DFT results

Crystal  Case  Method  Remark  Infrared intensity (per cell, field normal to the surface) [km/mol]
(101) surface of α-cristobalite SiO<sub>2</sub> with 4.9 Q³ silanols/nm²  band of the antisymmetric Mo-Cl stretch of Cl bonded to Mo (one mode per cell) at the reacting site after the step O-MoCl4* + N2H4 → O-MoCl3(NHNH2)* + HCl (earlier: MoCl5 binds at O-H and loses Cl as HCl), in-plane cell area of 1.6 nm²  r2SCAN+rVV10  not checked against measurements; the product may have lower forms  0.0